| Formula | Space group | Theory | Result |
|---|---|---|---|
| In1 S2 Sc1 | P63/mmc, No. 194 | GW (G0W0@r²SCAN) | calculated least direct gap 2.50 eV; quasiparticle weight at valence top 0.76; quasiparticle weight at conduction bottom 0.78; calculated band gap with spin-orbit coupling 1.21 eV; calculated least direct gap with spin-orbit coupling 2.48 eV |
| Au3 Sn2 | Fdd2, No. 43 | r²SCAN | plasma frequency 5.29 eV; rms Fermi velocity 9.10 ×10⁵ m/s; resistivity times mean free path 17.2 ×10⁻¹⁶ Ω m²; lowest plasma frequency 4.75 eV; highest plasma frequency 6.04 eV; resistivity times mean free path along best axis 14.1 ×10⁻¹⁶ Ω m² |
| Ca5LaAu6 | Cmmm | r²SCAN | calculated band gap 0.00 eV |
| Sr3Mn2Cu2As4 | P-3m1 | r²SCAN | field gradient Vzz (Mn) -1.05 ×10²¹ V/m²; field gradient's asymmetry (Mn) 0.00; quadrupole coupling size (Mn) 8.35 MHz; highest NQR line (Mn) 2.51 MHz; field gradient Vzz (Cu) 10.4 ×10²¹ V/m²; field gradient's asymmetry (Cu) 0.00 |
| Ca7 Cu1 O12 Pt2 | C2, No. 5 | r²SCAN | mean Bader basin volume (Ca) 11.7 Å³; mean Bader basin volume (Cu) 11.1 Å³; mean Bader basin volume (Pt) 11.8 Å³; mean Bader basin volume (O) 13.3 Å³ |
| Ba2 Ca6 Sr5 | Pbam, No. 55 | r²SCAN | mean Bader basin volume (Ba) 47.6 Å³; mean Bader basin volume (Sr) 46.9 Å³; mean Bader basin volume (Ca) 62.2 Å³ |
| Cl6 K1 Mg1 Np1 | P-31c, No. 163 | r²SCAN+U | mean Bader charge (K) 0.89 e; mean Bader charge (Mg) 1.75 e; mean Bader charge (Np) 2.12 e; mean Bader charge (Cl) -0.79 e |
| Co1 Ni1 O7 P2 | C2, No. 5 | r²SCAN+U | volume 10.7 Å³ per atom |
| Pd9 Sn1 Y2 | P4/mmm, No. 123 | r²SCAN | nearest neighbours (Pd–Pd) 2.80 Å; nearest neighbours (Pd–Sn) 2.80 Å; nearest neighbours (Y–Pd) 2.89 Å |
| Ac3 O7 W1 | Cmcm, No. 63 | HSE | sizes of the largest moments within atomic spheres (W) 0.44 μB |
| C12H28N6NiS2 | P-1 | r²SCAN+rVV10 | mean Bader basin volume (N) 12.5 Å³; mean Bader basin volume (H) 6.0 Å³; mean Bader basin volume (Ni) 9.6 Å³; mean Bader basin volume (C) 8.6 Å³; mean Bader basin volume (S) 29.4 Å³ |
| Pd1 Sb1 Te4 | P2/m, No. 10 | r²SCAN+rVV10 | quadrupole coupling size (Sb) 69.7 MHz; highest NQR line (Sb) 19.0 MHz |